Bi2Cl3Cs3I6 (P-3m1) by PBE => crystallographic density D_x 4.40 g cm⁻³, energy relative to competing phases 16 meV/atom, cohesive energy 2.54 eV/atom